Calculated properties

At the DFT (LDA) level, TiO2 with a rutile-type crystal structure ((111) film at -3% biaxial strain, space group Cm, the ideal rutile cell's axes a ≤ b) (remark: the same calculation in r2SCAN+rVV10 missed its lab check; functionals disagree on how polar it is; the cell is polar, so this may be a frozen ferroelectric's response; r2SCAN+rVV10 missed a lab check of how strain shifts anatase's soft mode; undoped rutile TiO2 comes out much too soft) shows a soft TO mode frequency for E ∥ a of 42 1/cm, a wavenumber of the soft transverse optical phonon polarised along b of 42 1/cm, a wavenumber of the soft transverse optical phonon polarised along c of 42 1/cm, a fraction of the a-axis ionic permittivity due to the soft mode of 0.80, a fractional soft-mode contribution to ε_ion along b of 0.80 and a soft-mode fraction of the ionic dielectric constant along c of 0.75.
According to DFT-PBEsol, oxygen-deficient Al-doped rutile TiO2 (2 Ti-site Al and 1 O vacancy in 8 f.u.) (most energetically favorable configuration examined, (100) film epitaxially constrained to the RuO2 lattice, symmetry P1, ideal rutile parent-cell axes) (remark: the same calculation in r2SCAN+rVV10 missed its lab check; functionals give different space groups; the cell is polar, so this may be a frozen ferroelectric's response; r2SCAN+rVV10 missed a lab check of how strain shifts anatase's soft mode; undoped rutile TiO2 comes out much too soft) has a soft TO mode frequency for E ∥ a of 248 1/cm, a wavenumber of the soft transverse optical phonon polarised along b of 248 1/cm, a wavenumber of the soft transverse optical phonon polarised along c of 133 1/cm, a fraction of the a-axis ionic permittivity due to the soft mode of 0.17, a fractional soft-mode contribution to ε_ion along b of 0.17 and a soft-mode fraction of the ionic dielectric constant along c of 0.15.